{"formula": "H atom transfer from adsorbed CH3CCH3 to the Si-terminated NiSi2(111) surface, leaving CH3CCH2*", "xc": "RPBE//rev-vdW-DF2", "activation energy from the adsorbed reactant [eV]": 0.36}
{"formula": "surface reaction Al(CH3CH(CH2)CH3)(acac)(ads) → Al(CH3CH(CH2)CH3)(ads) + acac(ads) on Al3Sc(111) with Al/Sc termination", "case": "acac: acetylacetonate", "xc": "optB88-vdW//rev-vdW-DF2", "remark": "this method puts whole depositions too far uphill", "reaction energy with each species adsorbed separately [eV]": 0.18}